When Sb substituting for Bi (site 2 of 2) in Ag2Bi2O2SSe (P4mm) (1 in 8) is calculated with optPBE-vdW (remark: doubtful: it includes the strain energy of another functional's geometry), the substitution energy is 0.21 eV.
We ran rVV10 on a 2D sheet of SnWS₂Se₂ (Cm) (2 layers) (remark: doubtful) and found that its workfunction is 5.74 eV.
We ran HSE06 hybrid DFT on Cu₃ZnS₄ (P4̄3m) and found that its theoretical energy gap is 0.00 eV.
We ran DFT (PBEsol) on neutral V_Ga (next to 1 In and 3 Te) in a sheet of GaIn₂TeSe₂ (36-atom cell, from the pure elements) and found that its defect formation enthalpy ΔHf is 1.99 eV.
We ran DFT (PBEsol) on P₂WO₈ (P3̄m1) (remark: doubtful) and found that its hole effective mass (harmonic mean over directions) is 5.092 m_0.
We ran HISS on a Cd₄MgSe₂Te₃(010) slab (Cm) (6.7 Å film) and found that its E_vac − E_CBM is 3.51 eV.
We ran PET-MAD-S 1.6 (machine-learned potential) on MgRh3In2 (P4/mmm) (remark: without LO-TO splitting) and found that its highest optical phonon frequency at Γ is 307 cm-1.
We ran HSE06 hybrid DFT on the (100) surface of Cs2SnCl4Br2 (I4/mmm) (15.0 Å film) and found that its average distance from each atom to its closest neighbor is 2.764 Å, its slab thickness between the outermost nuclei is 14.89 Å and its smallest interatomic separation is 2.428 Å.
When ordered Sr₀.₇₅Ca₀.₂₅O₃ (C2) is calculated with DFT (PBEsol), the electron effective mass m* is 1.34 m_0.
When neutral V_O (next to 2 Ga and 2 Mg) in AlGa₃Mg₂O₈ (C2/m) (28-atom cell, from the pure elements) is calculated with HSE06 hybrid DFT (remark: doubtful: it includes the strain energy of another functional's geometry), the defect formation enthalpy ΔHf is 5.30 eV.
When Cd substituting for Na in CsNaSe (P4/nmm) (1 in 8) is calculated with rev-vdW-DF2, the theoretical widest DOS gap near the Fermi level EF is 1.479 eV and the theoretical E_gap (HOMO-LUMO) is 0.000 eV.
We ran r2SCAN meta-GGA on Ta_Ti (3-fold site) in Ti₈C₅ (R3̄m) (1 in 16) and found that its unit cell dimension a is 6.128 Å, its unit cell dimension c is 14.86 Å, its mean distance between the dopant and its 3 nearest neighbours is 2.134 Å and its change in cell volume per atom is 0.244 %.